rev-vdW-DF2 gives the surface step [AlH(acac)]_ads → [AlH]_ads + [acac]_ads on the Al/Ir-terminated (110) facet of IrAl (acac: acetylacetonate) (remark: the saddle has no imaginary mode on a rigid slab; the surface itself rearranges; the barrier may be far too high, as the path may not begin at the reactant's lowest pose) a stretched Al-O bond length in the TS geometry (bond breaking) of 2.74 Å, a net Bader charge on the adsorbate in the activated complex of -0.66 e and a zero-point energy contribution to the forward activation barrier of -0.07 eV.

rev-vdW-DF2 predicts that the surface step [Al(C2H5)2(acac)]_ads → [Al(C2H5)2]_ads + [acac]_ads on the Al/Co-terminated (110) facet of CoAl (acac: acetylacetonate) (remark: the program warned about an electronic state; DFT didn't follow the whole path) has a stretched Al-O bond length in the TS geometry (bond breaking) of 1.90 Å, a magnitude of the imaginary vibrational wavenumber at the saddle point, slab kept rigid of 70 cm^-1, a net Bader charge on the adsorbate in the activated complex of -1.09 e and a zero-point energy contribution to the forward activation barrier of 0.00 eV.

rev-vdW-DF2 predicts that Al(CH3CH(CH3)O)* decomposition to Al* and CH3CH(CH3)O* on aluminum-terminated Al3Ti(110) has a stretched Al-O bond length in the TS geometry (bond breaking) of 2.03 Å, a magnitude of the imaginary vibrational wavenumber at the saddle point, slab kept rigid of 20 cm^-1, a net Bader charge on the adsorbate in the activated complex of -0.70 e and a zero-point energy contribution to the forward activation barrier of -0.03 eV.

rev-vdW-DF2 gives the reaction Al(CH3CH(CH2)CH3)2(acac)* → Al(CH3CH(CH2)CH3)2* + acac* on Al/Sc-terminated Al3Sc(111) (acac: acetylacetonate) (remark: DFT didn't follow the whole path) a stretched Al-O bond length in the TS geometry (bond breaking) of 1.88 Å, a magnitude of the imaginary vibrational wavenumber at the saddle point, slab kept rigid of 61 cm^-1, a net Bader charge on the adsorbate in the activated complex of -1.93 e and a zero-point energy contribution to the forward activation barrier of -0.03 eV.

rev-vdW-DF2 gives the surface reaction Al(acac)(ads) → Al(ads) + acac(ads) on Mo(110) (acac: acetylacetonate) (remark: DFT didn't follow the whole path) a stretched Al-O bond length in the TS geometry (bond breaking) of 2.75 Å, a magnitude of the imaginary vibrational wavenumber at the saddle point, slab kept rigid of 97 cm^-1, a net Bader charge on the adsorbate in the activated complex of -1.20 e and a zero-point energy contribution to the forward activation barrier of 0.01 eV.

rev-vdW-DF2 predicts that the reaction Al(C2H5)(acac)* → Al(C2H5)* + acac* on Al-terminated θ-CuAl2(001) (acac: acetylacetonate) (remark: DFT didn't follow the whole path) has a stretched Al-O bond length in the TS geometry (bond breaking) of 1.88 Å, a magnitude of the imaginary vibrational wavenumber at the saddle point, slab kept rigid of 57 cm^-1, a net Bader charge on the adsorbate in the activated complex of -2.20 e and a zero-point energy contribution to the forward activation barrier of -0.02 eV.

rev-vdW-DF2 predicts that Al(acac)Cl* dissociation to AlCl* and acac* on Al/Ni-terminated NiAl(110) (acac: acetylacetonate) has a stretched Al-O bond length in the TS geometry (bond breaking) of 2.42 Å, a magnitude of the imaginary vibrational wavenumber at the saddle point, slab kept rigid of 165 cm^-1, a net Bader charge on the adsorbate in the activated complex of -0.40 e and a zero-point energy contribution to the forward activation barrier of -0.06 eV.

rev-vdW-DF2 predicts that the splitting of adsorbed Al(N(CH3)2)(CH3O) into surface-bound Al(N(CH3)2) and CH3O fragments on the aluminum-terminated (110) face of Al3Ta has a stretched Al-O bond length in the TS geometry (bond breaking) of 2.48 Å, a magnitude of the imaginary vibrational wavenumber at the saddle point, slab kept rigid of 43 cm^-1, a net Bader charge on the adsorbate in the activated complex of -1.00 e and a zero-point energy contribution to the forward activation barrier of -0.03 eV.